Task: estimate the DFT (r2SCAN) result for Ti3C2Si (P63/mmc).
Answer: density of states within about 0.4 eV of the Fermi level 0.299 states/eV per atom, shear modulus (Hill average) 150.2 GPa, Young's modulus (Hill average) 357.6 GPa, elastic constant C11 383.9 GPa, elastic constant C12 89.51 GPa and elastic constant C13 103.6 GPa
In the lab, it shows a shear modulus of 139 GPa and a Young's modulus of 340 GPa (298 K).

Task: estimate the DFT (LDA) result for GeBiSbTe4 (C2/m) ((010) in-plane biaxial strain of -1%) (remark: doubtful: the average over energy may be far from the value at the Fermi level itself, and can even change the other way).
Answer: density of states within about 0.4 eV of the Fermi level 0.442 states/eV per atom

Task: estimate the DFT (PBE) result for IrNi2 (I4/mcm).
Answer: density of states within about 0.4 eV of the Fermi level 1.646 states/eV per atom, spin polarisation near the Fermi level -17.91 % and largest spin moment on one atom 0.369 μB

Task: estimate the DFT (PBEsol) result for RuIrCo (P3m1).
Answer: density of states within about 0.4 eV of the Fermi level 1.194 states/eV per atom and largest spin moment on one atom 1.330 μB

Task: estimate the DFT (PBEsol) result for MnFe3Ni3Co (Pmm2) (at p = 3 GPa).
Answer: density of states within about 0.4 eV of the Fermi level 1.223 states/eV per atom, spin polarisation near the Fermi level -26.96 % and largest spin moment on one atom 2.779 μB

Q: What does DFT (PBE) give for Si7C3Ge4 (R3m)?
A: The density of states within about 0.4 eV of the Fermi level is 0.129 states/eV per atom.

Q: What does DFT (PBEsol) give for AlB2As3 (R32)?
A: The density of states within about 0.4 eV of the Fermi level is 0.326 states/eV per atom.

Q: What does DFT (PBEsol) give for NbTiO4 (P21/c)?
A: The density of states within about 0.4 eV of the Fermi level is 0.511 states/eV per atom, the spin polarisation near the Fermi level is 4.89 %, the largest spin moment on one atom is 0.046 μB and the energy relative to the P4/mmm structure is -165.1 meV/atom.

Task: estimate the rev-vdW-DF2 result for InGaSe2 (P4/ncc) (remark: doubtful).
Answer: density of states within about 0.4 eV of the Fermi level 0.116 states/eV per atom

Q: What does DFT (r2SCAN) give for B2 MnZn (Pm-3m) ((001) in-plane biaxial strain of -1.6%)?
A: The density of states within about 0.4 eV of the Fermi level is 0.391 states/eV per atom, the largest spin moment on one atom is 3.819 μB, the energy relative to the unstrained cell is 0.063 meV/atom and the mean in-plane stress, positive in tension is -0.210 GPa.
Experiment gives unstrained Mn0.50Zn0.50 (alloy, β1, CsCl type, Pm-3m) an ordered moment of 3.4 μB (for Mn, canted, total Mn moment, neutron diffraction).

Task: estimate the rev-vdW-DF2 result for VMoSe4 (P21/m).
Answer: density of states within about 0.4 eV of the Fermi level 0.466 states/eV per atom, spin polarisation near the Fermi level 3.91 % and largest spin moment on one atom 0.534 μB

Q: What does DFT (PBEsol) give for Si7C4Ge3 (Imm2) ((001) in-plane biaxial strain of +3%)?
A: The density of states within about 0.4 eV of the Fermi level is 0.138 states/eV per atom, the energy relative to the unstrained cell is 16.68 meV/atom and the mean in-plane stress, positive in tension is 6.093 GPa.